C4Ti3W(11-20) surface in R-3m (4.6 Å thick film) was studied in PBEsol (remark: doubtful: it includes the strain energy of another functional's geometry), where its specific surface energy equals 3.88 J/m^2.
Within SevenNet-l3i5 (machine-learned potential), fergusonite LuO4Ta(010) surface in C2/c (5.4 Å thick film) is found to have a specific surface energy of 1.27 J/m^2.
cubic SnTe(001) surface (9.4 Å thick film) was studied in PET-MAD-S 1.6 (machine-learned potential), where its specific surface energy equals 0.26 J/m^2.
Within r2SCAN, NSr2(11-20) surface in R-3m (5.7 Å thick film) (remark: doubtful: it includes the strain energy of another functional's geometry) is found to have a specific surface energy of 0.73 J/m^2.
B2 OsZr(110) surface (9.3 Å thick film) was studied in PBE, where its specific surface energy equals 2.34 J/m^2.
Within r2SCAN, Ag(111) surface (12.0 Å thick film) (remark: doubtful: it includes the strain energy of another functional's geometry) is found to have a specific surface energy of 0.91 J/m^2. Experiment gives Ag (Fm-3m) a mean surface energy of 1.14 J/m².
Within SCAN, the (110) surface of zinc-blende AlAs in F-43m (6.1 Å film) (remark: doubtful: it includes the strain energy of another functional's geometry) is found to have a specific surface energy of 0.93 J/m^2.
Within PET-OMat-S (machine-learned potential), the (010) surface of FeNiF4 in Cmmm (13.4 Å film) is found to have a specific surface energy of 0.59 J/m^2.
Within PBE, ordered Mg0.5Zn0.5O(11-20) surface in R-3m (6.1 Å thick film) is found to have a specific surface energy of 1.64 J/m^2.
CoFePd(100) surface in I4mm (5.6 Å thick film) was studied in PBE, where its specific surface energy equals 1.61 J/m^2.
Within PBE, Al4BSb5(100) surface in Imm2 (6.3 Å thick film) (remark: doubtful: it includes the strain energy of another functional's geometry) is found to have a specific surface energy of 0.58 J/m^2.
Within PBE, the (0001) surface of Ti3S4 in P63/m (5.0 Å film) (remark: doubtful: it includes the strain energy of another functional's geometry) is found to have a specific surface energy of 0.97 J/m^2.
Within PBEsol, beta-ClCu(10-10) surface (9.7 Å thick film) is found to have a specific surface energy of -0.09 J/m^2.
Within SevenNet-0 (machine-learned potential), Hg2K(100) surface in Imma (5.1 Å thick film) is found to have a specific surface energy of 0.14 J/m^2.
CuAl2-type NiTa2(101) surface (5.7 Å thick film) was studied in EAM (force field), where its specific surface energy equals 2.30 J/m^2.
Within LDA, B20 CoSi(001) surface in P213 (8.8 Å thick film) (remark: doubtful: it includes the strain energy of another functional's geometry) is found to have a specific surface energy of 2.37 J/m^2.